SnMoS4 [C2/m], atomically thin sheet, 1 layer by PBE+D3(BJ) -> electron work function 5.85 eV
Si2CGe [P3m1], gallium replacing silicon (next to 1 Ge and 3 Si), 25% Ga by PBE -> lattice parameter along the a axis 3.473 Å, unit-cell edge length c 6.163 Å
Ba3NBi [P63/mmc], (10-10) surface, 6.7 Å film by PET-MAD-S 1.6 (machine-learned potential) -> E_surf 0.42 J/m²
In2PAs [P-4m2], neutral phosphorus vacancy, 32-atom cell by LDA -> average displacement of first-nearest-neighbor atoms away from the defect site -0.284 Å, largest host-atom relaxation distance 0.305 Å
LaB5C [P4mm], (110) surface, 8.8 Å film by PBE -> mean nearest-neighbour (NN) spacing 1.816 Å, geometric slab thickness excluding atomic radii 7.663 Å, shortest interatomic contact 1.568 Å
alpha-disodium disulfide [P-62m], (10-10) surface, 11.1 Å film by PBE -> E_surf 0.43 J/m²
Sr2Cl2BrI [R3m], (11-20) surface, 9.6 Å film by PBE+D3 -> calculated band gap 3.75 eV
rhodium monogermanide (RhGe) [Pnma], (001) surface, 6.5 Å film by PBEsol -> E_surf 1.81 J/m²
CuAu-ordered Ga2PAs [P-4m2], neutral H interstitial, under +1% of biaxial strain in the (001) plane, 32-atom cell by PBE -> calculated largest gap near E_F 0.741 eV, calculated energy gap between occupied and unoccupied states 0.000 eV; vs observed: undoped GaP0.5As0.5 (alloy, F-43m): band gap 2.05 eV
Ga4P3As [R3m], tin replacing phosphorus (site 1 of 3), 1 in 12 by PBEsol (remark: doubtful: the moment doesn't fit the electron count, so bands are partly filled on this k-mesh) -> calculated largest gap near E_F 0.369 eV, calculated energy gap between occupied and unoccupied states 0.000 eV; vs observed: GaP0.75As0.25 (alloy, F-43m): band gap 2.12 eV (300 K, indirect, single-crystal epitaxial film, optical measurement)
Al4HfZrC5 [R3m], neutral aluminum vacancy (site 1 of 4), 33-atom cell by PBEsol -> average displacement of first-nearest-neighbor atoms away from the defect site 0.130 Å, largest host-atom relaxation distance 0.135 Å
Al3Zn [Pm-3m], (111) surface, 7.0 Å film by PBEsol (remark: doubtful) -> N(E) within ~0.2 eV of E_F 0.432 states/eV per atom